DFT results

With PET-OMAD-S (machine-learned potential), we obtain for AlSc6N7 in R-3m, no. 166 (remark: without LO-TO splitting) a highest zone-center phonon of 673 cm⁻¹.